With r²SCAN, we obtain for a Ga atom (bonded to 4 O; to 5 O without the defect; 3.48 Å from the defect) at an O vacancy holding two H (charge +2; as one H on metal and a hydroxyl; the missing O was bonded to 2 Ga and 2 Zn; nearest metals Ga at 1.7 Å, Ga at 2.3 Å, Zn at 2.4 Å, Zn at 2.5 Å and Ga at 3.5 Å) in amorphous GaZnO_x (Ga/Zn = 2/1) (remark: not checked against measurements; a learned potential made the glass; without the cell's charged background, about 0.2 eV higher per unit of positive charge; with the core hole its sign may differ) an initial-state contribution to the Ga 1s binding energy shift from the average over Ga atoms in the defect-free film of 0.42 eV and an initial-state Ga 1s core-level binding energy shift relative to the same atom in the defect-free structure of 0.34 eV.
With r²SCAN, we obtain for a Ga atom (bonded to 4 O and 1 H; to 4 O without the defect; 1.85 Å from the defect) at interstitial H (charge -1; as H on metal; nearest metals Ga at 1.6 Å, Ga at 1.8 Å, Ga at 2.8 Å, Ga at 2.8 Å and Ga at 3.0 Å) in a-Ga2O3 (remark: not checked against measurements; a learned potential made the glass; usually not the lowest form at this charge; includes a lasting rearrangement of the glass; without the cell's charged background, about 0.2 eV higher per unit of positive charge; with the core hole its sign may differ) an initial-state contribution to the Ga 1s binding energy shift from the average over Ga atoms in the defect-free film of 0.06 eV and an initial-state Ga 1s core-level binding energy shift relative to the same atom in the defect-free structure of 0.38 eV.
Calculations on a Ga atom (bonded to 5 O; 3.85 Å from the defect) at an O vacancy (charge +2; the missing O was bonded to 3 Ga; nearest metals Ga at 2.3 Å, Ga at 2.3 Å, Ga at 2.9 Å, Ga at 3.0 Å and Zn at 3.3 Å) in amorphous GaZnO_x (Ga/Zn = 5/1) with r²SCAN (remark: not checked against measurements; a learned potential made the glass; includes a lasting rearrangement of the glass; without the cell's charged background, about 0.2 eV higher per unit of positive charge; with the core hole its sign may differ) yield an initial-state contribution to the Ga 1s binding energy shift from the average over Ga atoms in the defect-free film of 0.04 eV and an initial-state Ga 1s core-level binding energy shift relative to the same atom in the defect-free structure of -0.02 eV.